Simulation summary

formula & system & theory & remark & result \\
\hline
near-interfacial V_O in an amorphous HfO$_{2}$/In$_{3}$GaZn$_{2}$O$_{8}$ bilayer, both layers amorphous & 1.7 Å from interface 1 in a-In$_{3}$GaZn$_{2}$O$_{8}$, coordinated by 1 Ga, 2 In and 1 Zn & r2SCAN & one site in one model; the glass itself may hold the carrier; a nearby site is lower; a lower state of another sort isn't counted; a lower structure may be missing; the same calculation in HSE06 missed its lab check & (+2/0) charge transition level above the VBM of amorphous In$_{3}$GaZn$_{2}$O$_{8}$ 0.93 eV \\
an O vacancy with added H near the interface of amorphous Al2O3 on amorphous In3GaZn2O8 & 5.2 Å into the amorphous Al2O3 from interface 1 & HISS & one site in one model; one charge is only metastable; the passivant doesn't stay bonded at the defect; includes a wider rearrangement of the stack; the same calculation in HSE06 missed its lab check & (+3/+1) charge transition level above the VBM of amorphous In$_{3}$GaZn$_{2}$O$_{8}$ 3.48 eV \\